Compound & System & Functional & Remark & ²H QCC (C_Q) [MHz] & EFG asymmetry parameter η \\
\hline
a-InGaZnO$_{4}$ obtained at a quenching rate of 3 K ps⁻¹ & H atom (of a hydroxyl; nearest O at 1.001 and 1.71 Å; its O has Zn at 2.00 Å (which has 5 O), Zn at 2.05 Å (4 O), In at 2.21 Å (5 O)) at interstitial H (charge +1; as a hydroxyl; nearest metals Zn at 2.4 Å, Zn at 2.4 Å, In at 2.5 Å, Ga at 2.6 Å and Ga at 2.9 Å) & r²SCAN & such values missed their lab check, which had only other elements; a learned potential made the glass; includes a lasting rearrangement of the glass & 0.189 & 0.08 \\